First-principles data

We ran hybrid DFT (HSE06) on antimony incorporated on the tin sublattice (site 1 of 4) in Ba2Ga3Sn5 (space group C222, #21) (sublattice concentration 1/15) and found that its density of states within about 0.4 eV of the Fermi level is 0.349 states/eV per atom.